Simulation summary

Q: What does r²SCAN give for CaPbFe2O5 (Amm2)?
A: The maximum local moment m<sub>max</sub> is 3.57 Bohr magnetons, the J<sub>s</sub> is 0.00 T and the energetic preference for ferromagnetism over the lowest-lying alternative ordering is -359 meV per magnetic atom.

Task: estimate the HSEsol result for trigonal CaCu<sub>2</sub>TeBr<sub>2</sub> (P-3m1).
Answer: ρ<sub>calc</sub> 4.60 g/cm^3 and energy relative to the most stable decomposition products 90 meV/atom